BEEF-vdW run on La2ZnTiO6 (P21/c), (010) surface, 11.2 Å film (remark: doubtful: it includes the strain energy of another functional's geometry) finished: surface energy = 1.0 J/m2
HSE06 run on ordered W0.4Mo0.6Se2, substitutional S on the Se site (site 2 of 5) in a sheet, 1-in-20 replacement finished: calculated widest gap near the Fermi level = 1.993 eV, calculated gap between filled and empty levels = 1.993 eV
PBEsol run on LaRhGe2 (Cmcm), neutral Rh vacancy, calculated in a cell of 32 atoms finished: density of states within about 0.4 eV of the Fermi level = 0.545 states/eV per atom
PBEsol run on Sc5Co2Ag (Fmmm), neutral Ag-on-Co antisite, calculated in a cell of 32 atoms finished: density of states within about 0.4 eV of the Fermi level = 1.047 states/eV per atom
PET-OMat-S (machine-learned potential) run on cubic Laves phase NbCr2, substitutional Re on the Cr site, 1-in-16 replacement finished: substitution energy = -0.2 eV
HSE12s run on Ni5InTe (P4/mmm), neutral H interstitial, calculated in a cell of 28 atoms finished: density of states within about 0.4 eV of the Fermi level = 0.394 states/eV per atom
r²SCAN run on Sr4Ru2CoNiSi4 (I-42m) finished: bulk modulus = 39 GPa
r²SCAN run on Mn3Pt2Ni5 (Pmmm), (110) surface, 8.4 Å film finished: work function = 4.7 eV
WC run on MgSc2Au4Al (R-3m), Sn substituting for Mg, 1 in 4 finished: density of states within about 0.4 eV of the Fermi level = 0.442 states/eV per atom
BEEF-vdW run on Mn4FeNi15 (P4/mmm) finished: density of states within about 0.4 eV of the Fermi level = 0.923 states/eV per atom, spin polarisation near the Fermi level = -4.44 %, largest spin moment on one atom = 3.256 μB
BLYP run on YRh2Ga2(100) (P4/nmm), t_film = 8.4 Å finished: density of states within about 0.2 eV of the Fermi level = 0.495 states/eV per atom
HSE06 run on ordered GeS0.25Se0.75 (P21), substitutional Ga on the Ge site (site 4 of 4), 1-in-16 replacement (remark: doubtful: it includes the strain energy of another functional's geometry) finished: substitution energy = 0.2 eV
HSE06 run on Ta3Ge2 (P4/mbm) finished: calculated band gap = 0.0 eV
HSE06 run on Sc4Rh2CoZn (R-3m), substitutional Cu on the Rh site, 1-in-8 replacement finished: density of states within about 0.4 eV of the Fermi level = 0.405 states/eV per atom
r²SCAN run on Rb2K2HClBr2 (P2/m) finished: volume = 35 Å³/atom
r²SCAN run on AgCd2BSe4 (I-4) finished: elastic constant C33 = 79.70 GPa, elastic constant C44 = 24.33 GPa, Poisson's ratio (Hill average) = 0.354, longitudinal speed of sound in a polycrystal = 3.955 km/s, transverse speed of sound in a polycrystal = 1.879 km/s, elastic Debye temperature = 218.5 K
r²SCAN run on ordered Ba0.25Sr0.75Se0.75Te0.25 (Pmmm) finished: hole mass (harmonic mean over directions) = 0.484 m_e, shear modulus (Hill average) = 25.57 GPa, Young's modulus (Hill average) = 63.31 GPa, energy of mixing from Ba4Se3Te and Sr4Se3Te in the Pmmm structure = 5.940 meV/atom, Poisson's ratio (Hill average) = 0.238, longitudinal speed of sound in a polycrystal = 3.997 km/s
HISS run on Sn3S4Se2 (R3), atomically thin sheet, 3L finished: calculated smallest direct gap = 2.252 eV, hole mass (harmonic mean over directions) = 0.505 m_e
MACE-MPA-0 (machine-learned potential) run on RuSn5Pb3 (P-62m) (remark: doubtful: the cell and its end members may not have kept one structure) finished: energy of mixing from RuSn8 and RuPb8 in the P-62m structure = -11.46 meV/atom
HSE06 run on Ca2Pt3Cu (R-3m), neutral Ca vacancy, 24-atom cell finished: density of states within about 0.4 eV of the Fermi level = 0.365 states/eV per atom
PBEsol run on SrYSb (I4/mmm) finished: density of states within about 0.4 eV of the Fermi level = 1.042 states/eV per atom, shear modulus (Hill average) = 22.56 GPa, Young's modulus (Hill average) = 56.69 GPa, elastic constant C11 = 61.71 GPa, elastic constant C12 = 18.34 GPa, elastic constant C13 = 28.60 GPa
PBEsol run on LaZrSi (P4/nmm), substitutional Hf on the Zr site, 1-in-8 replacement finished: density of states within about 0.4 eV of the Fermi level = 1.140 states/eV per atom
r2SCAN+rVV10 run on 1T-HfSe2 (P-3m1), substitutional Pb on the Hf site, 1-in-9 replacement finished: lattice constant a = 3.788 Å, lattice constant c = 6.160 Å, mean distance from the doped site to its 6 nearest neighbours = 2.831 Å, change in volume per atom = 0.255 %
N12-SX run on ordered Cs0.8K0.2H(11-20) (R-3m), t_film = 6.5 Å finished: calculated band gap = 2.5 eV